First-principles data

With HSE06, we obtain for monoclinic NaSO2 in P2/c a calculated Eg of 3.5 eV.

Calculations on tetragonal SrCdPF in P4/nmm with DD-r2SCANH with spin-orbit coupling yield a calculated Eg of 2.4 eV.

With HSE06, we obtain for K2V(CN2)2N in Cmm2 a calculated Eg of 2.1 eV.

With HSE06, we obtain for LiMgBN2 in I-4m2 a calculated Eg of 3.8 eV.